Simulation summary

transition-state theory on r²SCAN+rVV10 gives (dimethylamino)trimethylsilane adsorbed on amorphous Al₂O₃ surface with an OH density of 7.2 nm⁻² (1.11 nm² surface unit cell, gas-phase pressure of 10 Pa) (remark: not checked against measurements; one patch of a glass that a learned potential made; the slab has a lower form) a log10 of the fractional coverage of physisorbed or chemisorbed intact molecules in equilibrium with the gas at 250 °C, not counting reactions of -5.9. transition-state theory on r²SCAN+rVV10 predicts that H2O adsorbed on a full inhibitor layer of aniline (bound by aniline → C6H6N* + ½ H2; 1.9 per nm²) on clean ruthenium (0001) surface (1.57 nm² surface unit cell, gas-phase pressure of 10 Pa) (remark: this method missed its lab check on layers' densities and losses) has a log10 of the fractional coverage of physisorbed or chemisorbed intact molecules in equilibrium with the gas at 250 °C, not counting reactions of -3.3. transition-state theory on optB88-vdW//r²SCAN+rVV10 predicts that MoCl5 adsorbed on a full inhibitor layer of aniline (bound by aniline → C6H6N* + ½ H2; 2.6 per nm²) on clean molybdenum (110) surface (1.54 nm² surface unit cell, gas-phase pressure of 10 Pa) (remark: not checked against measurements; each molecule is taken to wait as the bound ion; the adsorbed precursor is ionized, so this holds only at about one per cell; with estimated vibrations) has a log10 of the fractional coverage of physisorbed or chemisorbed intact molecules in equilibrium with the gas at 400 °C, not counting reactions of 0.0. transition-state theory on rev-vdW-DF2//r²SCAN+rVV10 gives tricarbonyl(trimethylenemethane)ruthenium adsorbed on a full inhibitor layer of 1-octanethiol (bound by OctSH → C8H17S* + ½ H2; 6.1 per nm²), less one molecule per cell, on clean copper (111) surface (1.48 nm² surface unit cell, gas-phase pressure of 10 Pa) (remark: not checked against measurements; with estimated vibrations) a log10 of the fractional coverage of physisorbed or chemisorbed intact molecules in equilibrium with the gas at 250 °C, not counting reactions of -9.7. transition-state theory on rev-vdW-DF2//r²SCAN+rVV10 gives tricarbonyl(trimethylenemethane)ruthenium adsorbed on a full inhibitor layer of ethanol (bound by EtOH → C2H5O* + ½ H2; 6.7 per nm²) on clean tungsten (110) surface (1.48 nm² surface unit cell, gas-phase pressure of 10 Pa) (remark: not checked against measurements; with estimated vibrations) a log10 of the fractional coverage of physisorbed or chemisorbed intact molecules in equilibrium with the gas at 250 °C, not counting reactions of -11.2. transition-state theory on HSE06-D3(BJ)//r²SCAN+rVV10 predicts that 2,2,6,6-tetramethyl-3,5-heptanedione (enol) adsorbed on methylated amorphous SiO₂ with 2.8 Si-CH₃/nm² and 1.4 OH/nm² (model of SiOCH) (1.45 nm² surface unit cell, gas-phase pressure of 10 Pa) (remark: not checked against measurements; one patch of a glass that a learned potential made; the slab may have a lower form) has a log10 of the fractional coverage of physisorbed or chemisorbed intact molecules in equilibrium with the gas at 250 °C, not counting reactions of -4.5. transition-state theory on HSE06-D3(BJ)//r²SCAN+rVV10 gives bis(ethylcyclopentadienyl)ruthenium adsorbed on a full inhibitor layer of trichloro(propyl)silane (bound by Si(nPr)Cl3 + H* → SiC3H7Cl2* + HCl; 2.6 per nm²) on amorphous Si3N4 with 4.3 NH2 and 4.3 NH per nm² (1.16 nm² cell, gas at 10 Pa) (remark: not checked against measurements; one patch of a glass that a learned potential made; the slab has a lower form; with estimated vibrations) a log10 of the fractional coverage of physisorbed or chemisorbed intact molecules in equilibrium with the gas at 250 °C, not counting reactions of -6.5. transition-state theory on optB88-vdW//r²SCAN+rVV10 predicts that tricarbonyl(trimethylenemethane)ruthenium adsorbed on a full inhibitor layer of (dimethylamino)trimethylsilane (bound by SiMe3(NMe2) + H* → SiC3H9* + C2H7N; 2.5 per nm²) on amorphous HfO₂ surface with an OH density of 6.7 nm⁻² (1.19 nm² surface unit cell, gas-phase pressure of 10 Pa) (remark: not checked against measurements; one patch of a glass that a learned potential made; with estimated vibrations) has a log10 of the fractional coverage of physisorbed or chemisorbed intact molecules in equilibrium with the gas at 250 °C, not counting reactions of -5.8. transition-state theory on ωB97M-V//r²SCAN+rVV10 predicts that MoF6 adsorbed on AlN(0001), with NH2 on three in four of the top Al atoms and NH3 on the rest (1.00 nm² cell, gas at 10 Pa) (remark: not checked against measurements; includes a surface proton's move; the polar slab has an unscreened field) has a log10 of the fractional coverage of physisorbed or chemisorbed intact molecules in equilibrium with the gas at 250 °C, not counting reactions of -1.8. transition-state theory on r²SCAN+rVV10 gives tricarbonyl(trimethylenemethane)ruthenium adsorbed on a full inhibitor layer of 3-hexyne (bound by hexyne + H* → C6H11*; 3.0 per nm²), less one molecule per cell, on hydroxylated monoclinic ZrO2(-111), with 4.5 bridging OH per nm² (1.33 nm² cell, gas at 10 Pa) (remark: not checked against measurements; the reference layer relaxed to a lower form; with estimated vibrations) a log10 of the fractional coverage of physisorbed or chemisorbed intact molecules in equilibrium with the gas at 250 °C, not counting reactions of -8.1.